Computed values

Cu self-diffusion along the coincidence interface of Cu(111) with C-terminated 3C-SiC(-1-1-1), matched at 13:9 surface cells, rotated by 13.9°, SiC strained by -1.4% and -1.4% by DFT-PBEsol (remark: the same calculation in r2SCAN missed its lab check; an idealized interface) -> energy required to form a Cu vacancy 0.69 eV, self-interstitial formation energy E_f^SIA of Cu 2.87 eV
Cu self-diffusion along the Σ7 (111) twist grain boundary in fcc Cu by RPBE (remark: the same calculation in r2SCAN missed its lab check) -> energy required to form a Cu vacancy 0.63 eV, self-interstitial formation energy E_f^SIA of Cu 2.09 eV
Cu self-diffusion along the coincidence interface of Cu(111) with bcc Ta(110), coincidence lattice with 14:10 surface cells, θ = 10.2°, ε(Ta) = 3.1%, -2.7% by DFT-PBEsol (remark: the same calculation in r2SCAN missed its lab check; an idealized interface) -> energy required to form a Cu vacancy 0.57 eV, self-interstitial formation energy E_f^SIA of Cu 1.73 eV